Calculated properties

* Mg4Pt2In5 (P2/m): DFT-r2SCAN bare intraband plasma frequency ħω_p 5.77 eV, unscreened plasma energy (minimum over polarisation directions) 4.88 eV, lowest volume plasmon energy E$_p$ 10.87 eV, localised surface plasmon Q factor (−ε$_1$/ε$_2$) for 633 nm light 1.3, solar absorptivity of the opaque material 19 %, light transmittance τ$_v$ of a 10 nm layer 20 %
* tetragonal Mg$_2$Ir (I4/mmm): DFT-r2SCAN bare intraband plasma frequency ħω_p 5.22 eV, unscreened plasma energy (minimum over polarisation directions) 4.74 eV, lowest volume plasmon energy E$_p$ 12.60 eV, localised surface plasmon Q factor (−ε$_1$/ε$_2$) for 633 nm light 0.44, solar absorptivity of the opaque material 44 %, light transmittance τ$_v$ of a 10 nm layer 32 %
* cubic RbNa$_2$Si$_{17}$ (Fd$\bar{3}$m): DFT-r2SCAN bare intraband plasma frequency ħω_p 2.38 eV, lowest volume plasmon energy E$_p$ 15.66 eV, solar absorptivity of the opaque material 61 %, light transmittance τ$_v$ of a 10 nm layer 65 %, mean imaginary dielectric constant ε₂ due to interband transitions at wavelengths of 800 to 2500 nm 13
* orthorhombic Y$_4$Ni$_3$Ir (Pmm2): DFT-r2SCAN bare intraband plasma frequency ħω_p 3.66 eV, unscreened plasma energy (minimum over polarisation directions) 2.49 eV, lowest volume plasmon energy E$_p$ 13.12 eV, localised surface plasmon Q factor (−ε$_1$/ε$_2$) for 633 nm light 0.18, solar absorptivity of the opaque material 41 %, light transmittance τ$_v$ of a 10 nm layer 22 %